Calculated properties

compound & space group & functional & remark & conduction-band effective mass [m_e] \\
\hline
BeCd$_2$SeTe$_2$ & Imm2 & PBEsol & - & 0.10 \\
NbAl$_3$O$_7$ & Cmcm & HSE06 & doubtful & 1.32 \\
InK$_2$RbCl$_4$ & P2/m & LDA & - & 0.65 \\
Ca$_2$Ba$_2$O$_2$SeTe & P3m1 & r2SCAN & - & 0.37 \\
BiCdRbF$_6$ & P312 & r2SCAN & - & 1.14 \\
TiBaLi$_2$O$_4$ & I$\bar{4}$2m & r2SCAN & doubtful & 2.01 \\
Al$_2$AgLiS$_4$ & I$\bar{4}$ & r2SCAN & - & 0.30 \\
NaKH2 & R3m & WC & doubtful & 0.48 \\